Simulation summary

According to DFT (r2SCAN), an N vacancy near the Si3N4/polar-Al0.25Ga0.75N interfaces (0.8 Å into Al0.25Ga0.75N from interface 2, N-polarity (000-1) face of Al0.25Ga0.75N touching Si3N4, 3 bonds to Ga and 1 to Si) (remark: one site in one model; shallow levels aren't counted) has a stable defect charge at EF − EV = 0, with EV that of Al0.25Ga0.75N of 3 e and a stable charge state at the CBM of Al0.25Ga0.75N of -1 e.
According to TASK, a near-interface Ga dangling bond backed by three N, SiO2 on the polar faces of Al0.25Ga0.75N (0.5 Å into Al0.25Ga0.75N from its metal-face (0001) plane, which forms interface 1 with SiO2) (remark: one site in one model; shallow levels aren't counted) has a stable defect charge at EF − EV = 0, with EV that of Al0.25Ga0.75N of 1 e and a stable charge state at the CBM of Al0.25Ga0.75N of -1 e.